Al<sub>3</sub>PtTiTa in #186 by DFT (r2SCAN) -> density of states within about 0.4 eV of the Fermi level 0.641 states/eV per atom, energy of mixing from Ta2PtAl3 and Ti2PtAl3 in the P63/mmc structure 30.35 meV/atom
SnAlGa<sub>5</sub> in #123, neutral Ga<sub>Sn</sub> defect, simulation box of 28 atoms by vdW-DF2 -> density of states within about 0.4 eV of the Fermi level 0.419 states/eV per atom
NbZr<sub>2</sub>Si<sub>2</sub> in #127 by DFT (PBEsol) -> density of states within about 0.4 eV of the Fermi level 0.492 states/eV per atom
Zn<sub>10</sub>Co<sub>2</sub>Y in #12, neutral Zn<sub>Co</sub> defect, simulation box of 26 atoms by DFT (PBEsol) (remark: doubtful: it relaxed to a cell whose proportions differ from the given one's by over 8%) -> density of states within about 0.4 eV of the Fermi level 0.466 states/eV per atom, spin polarisation near the Fermi level -14.93 %, net spin moment of the cell 2.714 μB, largest spin moment on one atom 1.176 μB
Hf2Zr2TaSe10 in P-3m1 by rev-vdW-DF2 -> density of states within about 0.4 eV of the Fermi level 0.229 states/eV per atom
Zn<sub>3</sub>Au<sub>4</sub>Pd<sub>2</sub>Mg<sub>3</sub> in #44 by DFT (PBEsol) -> density of states within about 0.4 eV of the Fermi level 0.292 states/eV per atom, shear modulus (Hill average) 24.57 GPa, Young's modulus (Hill average) 69.03 GPa, highest zone-centre vibration of the computed cell 279.9 cm⁻¹, Poisson's ratio (Hill average) 0.405, longitudinal speed of sound in a polycrystal 3.695 km/s
Nb<sub>3</sub>TiC<sub>2</sub>Sn<sub>2</sub> in #156, neutral V<sub>C</sub> defect (next to 6 Nb), simulation box of 32 atoms by DFT (PBEsol) -> density of states within about 0.4 eV of the Fermi level 0.546 states/eV per atom
CuSrGe in #187, neutral He<sub>i</sub> defect, simulation box of 24 atoms by DFT (r2SCAN) (remark: doubtful) -> density of states within about 0.4 eV of the Fermi level 0.502 states/eV per atom
Cd<sub>7</sub>YSe<sub>8</sub> in #123, dopants far apart by hybrid DFT (HSE06) -> density of states within about 0.4 eV of the Fermi level 0.120 states/eV per atom
Nb, Lu<sub>Nb</sub> defect, substitution level 1/32 by optPBE-vdW -> density of states within about 0.4 eV of the Fermi level 1.424 states/eV per atom
Mo<sub>3</sub>TaS<sub>4</sub>Se<sub>4</sub> in #1, Te<sub>Se</sub> defect (site 3 of 4), substitution level 1/8 by GFN1-xTB (tight binding) -> density of states within about 0.4 eV of the Fermi level 0.325 states/eV per atom
Pd<sub>12</sub>Y<sub>3</sub>La in #123 by mBEEF -> density of states within about 0.4 eV of the Fermi level 0.528 states/eV per atom
SnY<sub>4</sub>SiS<sub>2</sub> in #119 by hybrid DFT (HSE06) -> density of states within about 0.4 eV of the Fermi level 0.164 states/eV per atom, shear modulus (Hill average) 48.59 GPa, Young's modulus (Hill average) 119.2 GPa, highest zone-centre vibration of the computed cell 287.1 cm⁻¹, energy of mixing from Y2SiS and Y2SnS in the I41/amd structure 18.69 meV/atom, Poisson's ratio (Hill average) 0.227
Al<sub>9</sub>NbTi<sub>2</sub> in #139 by AM05 -> density of states within about 0.4 eV of the Fermi level 0.357 states/eV per atom
Zr<sub>3</sub>HfSb<sub>2</sub>As<sub>2</sub> in #156, Zn<sub>As</sub> defect (next to 6 Zr), substitution level 1/8 by r2SCAN+SOC -> density of states within about 0.4 eV of the Fermi level 0.406 states/eV per atom
SnNi<sub>2</sub> in #194 by hybrid DFT (HSE06) -> density of states within about 0.4 eV of the Fermi level 0.397 states/eV per atom